Computed values

| compound | space group | functional | formation energy [eV/atom] |
|---|---|---|---|
| Ga2GeS | I-42d | r2SCAN+rVV10 | -0.4 |
| tetragonal Cd₂₉In₂Se₂₄S₈ | P-42m | r2SCAN+rVV10 | -0.7 |
| NaZn2AlTe4 | I-4 | DFT (r2SCAN) | -0.6 |
| orthorhombic LiRh₃Ga₂ | Cmmm | DFT (r2SCAN) | -0.6 |
| orthorhombic Ta₂MoBAs | Cmcm | r2SCAN+rVV10 | -0.6 |
| rhombohedral In₂As₃P₃ | R3m | r2SCAN+rVV10 | -0.1 |
| cubic Na₃Li₃Nb₂F₁₂ | Ia-3d | DFT (r2SCAN) | -3.1 |
| hexagonal Fe₆GeSi | P-6m2 | DFT (r2SCAN) | -0.1 |
| cubic Ba₂AuAs | Fm-3m | DFT (r2SCAN) | -1.1 |
| LiZnAsS4 | I-4 | r2SCANh | -0.7 |
| rhombohedral Sc₂GeSe | R-3m | DFT (r2SCAN) | -1.4 |
| orthorhombic BaZn₂N₂ | Pnma | DFT (r2SCAN) | -0.3 |